Computed values

When Hf5ZrN6 [C2/m, no. 12] is calculated with DFT (PBEsol), the formation energy is -1.89 eV per atom.
We ran RPBE against the same mixture relaxed again on TiCu2 [Cmcm, no. 63] (compare: mixture) and found that its energy in RPBE above the mixture of its competing phases is 1 meV per atom.
We ran r2SCAN meta-GGA on Sc2Ti3Ge4(101) surface [Pnma, no. 62] and found that its surface energy is 1.55 J/m².
We ran r2SCAN meta-GGA on TiV2C3(010) surface [Immm, no. 71] and found that its work function is 4.05 eV.
When MgTlAs [P21/m] (no spin) is calculated with optB86b-vdW, the density is 6.66 g/cm³.
When Ti4CoN2 [C2/m, no. 12] is calculated with r2SCAN+rVV10, the volume is 12.5 Å³ per atom.
When Sr2CaF6 [Immm, no. 71] is calculated with HSE06 hybrid DFT, the theoretical least direct gap is 9.16 eV.
When Sr24TaW7O48 [P-1, no. 2] is calculated with r2SCANh (remark: the magnetic order is undecided), the magnetic moment is 0.01 μB per atom.
We ran r2SCAN meta-GGA on Cu4AuZn [C2/m, no. 12] and found that its theoretical band gap is 0.00 eV.
When ReOs3 [P6_3/mmc, no. 194] is calculated with r2SCAN meta-GGA, the shear modulus is 271 GPa and the Young's modulus is 671 GPa.
We ran r2SCAN meta-GGA on interstitial Si in Zr4N [Cmce] and found that its binding energy of one added Si atom is 0.05 eV, its volume that one added Si atom takes up is 20.1 Å³ and its change of the cell's net moment with one Si atom added is 0.00 μB.
When the (001) surface of chalcostibite CuSbS2 [Pnma] is calculated with r2SCAN+rVV10, the surface energy is 0.39 J/m².